Simulation summary

crystal; symmetry; case; theory; electron work function [eV]
MgRuNiAl; F-43m; (110) surface, 8.4 Å film; r2SCAN; 4.3